We ran PBE on Al₄Sb₃As (Amm2, orthorhombic) and found that its hole mass (harmonic mean over directions) is 0.160 m_e, its shear modulus (Hill average) is 30.82 GPa and its Young's modulus (Hill average) is 77.37 GPa.

We ran PBE on Pb₂F₂ClBr (P4mm, tetragonal) (+1.5% uniaxial strain along [100]) and found that its hole mass (harmonic mean over directions) is 1.302 m_e, its energy relative to the unstrained cell is 0.654 meV/atom and its uniaxial stress, positive in tension is 0.637 GPa.

When a sheet of CdZnF4 (+3.6% uniaxial strain along a shortest lattice vector) is calculated with PBE+SOC (remark: doubtful), the hole mass (harmonic mean over directions) is 3.034 m_e.

When Al₄As₃Sb (Cm, monoclinic) is calculated with PBEsol, the hole mass (harmonic mean over directions) is 0.208 m_e.

When ZrSiO4 (Cmmm) is calculated with PBE, the hole mass (harmonic mean over directions) is 1.749 m_e.

When BaSrSb₄O₁₂ (P2/m, monoclinic) is calculated with PBE (remark: doubtful), the hole mass (harmonic mean over directions) is 5.023 m_e.

When HgMgS2 (P3m1) is calculated with PBE+D3(BJ), the hole mass (harmonic mean over directions) is 0.345 m_e, the shear modulus (Hill average) is 15.25 GPa, the Young's modulus (Hill average) is 42.04 GPa, the elastic constant C11 is 79.76 GPa and the elastic constant C12 is 51.05 GPa.

When Hf₂GeSiO₈ (I-4, tetragonal) is calculated with PBEsol (remark: doubtful), the hole mass (harmonic mean over directions) is 1.411 m_e.

We ran PBEsol on HgMg₃S₂Se₂ (P3m1, trigonal) and found that its hole mass (harmonic mean over directions) is 0.365 m_e, its shear modulus (Hill average) is 15.72 GPa, its Young's modulus (Hill average) is 42.91 GPa, its elastic constant C11 is 77.08 GPa and its elastic constant C12 is 46.40 GPa.

When HfZrSi₂O₈ (P2, monoclinic) is calculated with LDA, the hole mass (harmonic mean over directions) is 1.504 m_e.

When magnesium metasilicate (MgSiO₃) (C2/m, monoclinic) (+0.75% uniaxial strain along [010]) is calculated with PBE, the hole mass (harmonic mean over directions) is 2.713 m_e, the energy relative to the unstrained cell is 0.554 meV/atom and the uniaxial stress, positive in tension is 2.278 GPa.

When Pb₂TiSnO₆ (Pmm2, orthorhombic) (+1.5% biaxial strain in the (010) plane, other dimensions held) is calculated with PBE, the hole mass (harmonic mean over directions) is 0.642 m_e, the energy relative to the unstrained cell is 3.452 meV/atom and the mean in-plane stress, positive in tension is 2.938 GPa.